Within r2SCAN, a neutral Bi-site vacancy (V_Bi) in BaBiLi (P4/nmm) (24-atom cell) (remark: doubtful) is found to have a total magnetization of the cell of 0.162 μ_B and a highest spin magnetic moment among all atomic sites of 0.024 μ_B. Within r2SCAN, a neutral Ti-on-Al antisite in TiRh2Al (I4/mmm) (32-atom cell) (remark: doubtful: the result may have an error that comes from the set-up or the analysis) is found to have an average displacement of first-nearest-neighbor atoms away from the defect site of 0.007 Å.